Calculated properties

AM05 predicts that a sheet of TiCrCl6 (remark: doubtful: the cell and its end members may not have kept one structure) has an energy of mixing from CrCl3 and TiCl3 as such sheets of 13.68 meV/atom.